Crystal  Space group  System  Method  Remark  Isotropic ⁷³Ge hyperfine coupling a [MHz]  Axial ⁷³Ge hyperfine coupling b (A∥ = a + 2b) [MHz]
argutite (germanium dioxide)  -  vanadium substituting for germanium, charge -1, spin 1, about D2h symmetry, nucleus: Ge with 6 O at 1.85 to 1.93 Å, 3.42 Å from the atom with the most spin, mean of 4 alike  PBEsol on HSE06 geometries  the isotropic part lacks core polarization  -7.70  -0.12
diamond-cubic Ge  Fd-3m  P on Ge's site next to a vacancy of Ge, at the measured lattice, charge 0, spin 1/2, about Cs symmetry, nucleus: Ge with 4 Ge at 2.45 to 2.46 Å, 4.16 Å from the atom with the most spin  PBEsol on HSE06 geometries  probably depends on the cell's size; sensitive to the k-mesh; rough, as it's sensitive to the k-mesh; the isotropic part lacks core polarization  -5.18  -1.73
zinc-blende SiGe  F-43m  Ag on Si's site, an ordered alloy, charge +1, spin 1, about Cs symmetry, nucleus: Ge with 4 Si at 2.40 Å, 3.84 Å from the atom with the most spin, mean of 2 alike  DD-PBE0 on HSE06 geometries  the isotropic part lacks core polarization  -3.39  -1.05